| formula | symmetry | system | theory | near-Fermi-level density of states (DOS, window half-width ≈ 0.4 eV) [states/eV per atom] |
|---|---|---|---|---|
| PtNi3Ge2 | P4mm | Ga substituting for Ge (next to 5 Ni and 4 Pt), 1 in 8 | r²SCAN | 0.263 |